Task: estimate the SevenNet-l3i5 (machine-learned potential) result for Ge2Sn3SiN8 (C2) (remark: doubtful: the cell and its end members may not have kept one structure).
Answer: alloy formation enthalpy from the I-42d parent compounds GeSi2N4 and GeSn2N4 40.65 meV/atom